We ran DFT-r2SCAN on Li$_7$NbO$_6$ (R3) (under biaxial strain of +2% in the (0001) plane) and found that its computed bandgap energy is 4.2 eV.
We ran r²SCAN+SOC on Mg$_3$HgSTe$_3$ (Pmm2) and found that its computed bandgap energy is 1.4 eV.
Experimentally, unstrained K2GeF6 (P-3m1) has a = 5.62, c = 4.65 Å (X-ray diffraction) and a density of 3.32 g/cm³. When potassium hexafluorogermanate (P$\bar{3}$m1) (+0.75% uniaxial strain parallel to [0001]) is calculated with DFT-PBEsol, the lattice parameter along the a axis is 5.622 Å, the c-axis lattice parameter is 4.680 Å, the theoretical density is 3.433 g/cm³, the average nearest-neighbor distance is 2.046 Å, the minimum first-shell distance around Ge is 1.820 Å and the maximum distance from Ge to its first-shell neighbors is 1.820 Å.
When InGaP$_2$ (P3m1) (under biaxial strain of -1.5% in the (10$\bar{1}$0) plane) is calculated with GFN1-xTB (tight binding), the strain-induced change in total energy is 4.391 meV/atom and the average in-plane stress (σ$_{xx}$ + σ$_{yy}$)/2 (tensile > 0) is -1.980 GPa.
When GeTi2O6 (C2) is calculated with DFT-PBE, the theoretical density is 2.679 g/cm³, the average nearest-neighbor distance is 1.784 Å, the lattice parameter along the a axis is 9.506 Å, the lattice constant b is 5.658 Å, the c-axis lattice parameter is 6.094 Å and the cell angle beta (conventional cell) is 91.46 °.
When LiLaW$_2$Se$_8$ (I$\bar{4}$) is calculated with PET-MAD-S 1.6 (machine-learned potential), the atomic volume is 27 Å3/atom.
When MgCdZnTe3 (P3m1) is calculated with SevenNet-l3i5 (machine-learned potential) (remark: without LO-TO splitting), the highest phonon wavenumber at q = 0 (without LO–TO splitting) is 243 cm⁻¹.
When Hf$_4$CN$_2$ (I4/mmm) is calculated with DFT (LDA), the mean density of states in a window of roughly ±0.2 eV centred on E$_F$ is 0.466 states/eV per atom.